Calculated properties

Crystal, Symmetry, System, Functional, Volume per atom [Å^3/atom]
SnSiGe2, P63mc, -1.6% biaxial strain in the (0001) plane, GGA-PBEsol, 24